1. CuSc6Se2 [P-62m, No. 189]: MACE-MPA-0 (machine-learned potential) GH 37.91 GPa, Hill-averaged Young's modulus 97.23 GPa, stiffness matrix element C11 119.3 GPa, stiffness matrix element C12 58.07 GPa, stiffness matrix element C13 53.38 GPa, stiffness matrix element C33 103.9 GPa
2. Zr6C2N, (101) slab, ~10 Å thick ({301} of the parent tetragonal lattice), outermost C replaced by Si: HSE06 hybrid DFT (remark: doubtful: this k-mesh is coarse for a metal) E_vac − EF 4.80 eV
3. Al2In3P2As3 [Imm2, No. 44], (100)-oriented surface, d_slab = 4.1 Å: GGA-PBEsol ionisation energy 5.31 eV
4. Zn5MgSe4Te2 [P31m, No. 157], (10-10)-oriented surface, d_slab = 6.2 Å: HISS theoretical band gap 3.65 eV
5. L12 Ni3Ge [Pm-3m, No. 221], molybdenum on the germanium site (Mo_Ge), Mo doping level: 25%: DFT-LDA electronic density of states near the Fermi level (within about 0.4 eV) 0.701 states/eV per atom
6. AlAgS2 [P3m1, No. 156], tellurium on the aluminum site (Te_Al), Te doping level: 11.1%: r2SCAN meta-GGA theoretical energy gap between occupied and unoccupied states 0.000 eV
7. InHf5 [P-62m, No. 189], (10-10)-oriented surface, d_slab = 9.4 Å: DFT-LDA electronic density of states near the Fermi level (within about 0.2 eV) 1.272 states/eV per atom
8. MoW3S3Se5 [P3m1, No. 156]: rev-vdW-DF2 a 3.250 Å, cell length c 25.65 Å